DFT results

* hydroxylated (-111) surface of monoclinic HfO2 with 2.3 terminal OH/nm² and 2.3 bridging OH/nm², band of the O-H stretch of hydrogen-bonded OH bonded to two Hf (the 3rd highest in wavenumber of 3 such; one mode per cell) at the reacting site after the step O-H* + TiCl4 → O-TiCl3* + HCl, 1.3 nm² cell: PBEsol (remark: such values missed their lab check in r2SCAN+rVV10; the product may have lower forms) ω_harm 2610 cm-1
* InGaZnO4 with an amorphous structure, In atom (bonded to 6 O; 3.87 Å from the defect) at an O vacancy holding one H (charge -1; as H on metal; the missing O was bonded to 2 In and 1 Zn; nearest metals In at 1.8 Å, In at 1.9 Å, Zn at 2.2 Å, Ga at 2.8 Å and Ga at 3.0 Å): LAK on r2SCAN geometries (remark: such values missed their lab check, which had only other elements; a learned potential made the glass; the structure isn't a minimum in HSE06; it may ionize in a larger cell; metals trap two of the electrons, and in HSE06 such forms are almost never as stable as charge +1) C_Q(¹¹⁵In) 320 MHz